Compound & Symmetry & Functional & G [GPa] & Young's modulus (Y) [GPa] \\
\hline
Sr$_{2}$NdO$_{3}$ & Immm & r2SCAN+rVV10 & 69 & 171 \\
NaCl-type sodium hydride & - & r2SCAN+rVV10 & 22 & 51 \\
Hg$_{3}$WO$_{4}$ & C2/c & r2SCAN+U & 17 & 44 \\
Nb$_{2}$O$_{3}$F$_{3}$ & I2$_{1}$3 & PBEsol & 62 & 159 \\
Li$_{2}$Pd$_{3}$ & P6$_{3}$/mmc & r2SCAN & 39 & 104 \\
Hf$_{4}$Ta$_{3}$Mo$_{4}$Os & Amm2 & r2SCAN & 77 & 205 \\
LaSnS & P4/nmm & r2SCAN+rVV10 & 40 & 102 \\
dysprosium fluorosulfide & P4/nmm & r2SCAN+rVV10 & 67 & 171 \\
LaTiN$_{2}$ & Pmmn & r2SCAN & 86 & 221 \\
Be$_{2}$NiSiSe$_{4}$ & I$\bar{4}$ & r2SCAN & 45 & 113 \\
Al3Ti4N7 & P3m1 & r2SCAN & 146 & 364 \\
Y$_{2}$HfO$_{5}$ & C2/c & r2SCAN & 47 & 121 \\
Be$_{2}$Al$_{2}$O$_{5}$ & C222$_{1}$ & r2SCAN & 147 & 359 \\
LiAlSiS$_{4}$ & Pc & r2SCAN+rVV10 & 18 & 47 \\
ErCoSi & Pnma & r2SCAN & 68 & 168 \\
Ca$_{2}$TiO$_{4}$ & Fd$\bar{3}$m & r2SCAN+U & 64 & 165 \\